Calculated properties

Hg2Cd5S7 (space group I-4m2) | HSE06 | lowest optical phonon at the zone centre (negative if imaginary) 27.21 cm⁻¹
PtZn2Cu4 (space group R3m) | PET-OMat-S (machine-learned potential) | lowest optical phonon at the zone centre (negative if imaginary) 33.81 cm⁻¹